{"compound": "orthorhombic HfTa2C", "space_group": "Amm2, #38", "method": "RPA@r2SCAN", "energy relative to the Cmmm order with 67% unlike pairs [meV/atom]": 140.5}